With MACE-MPA-0 (machine-learned potential), we obtain for ZrHfCu₂ (Pmma, no. 51) an atomic volume of 17.5 Å³/atom.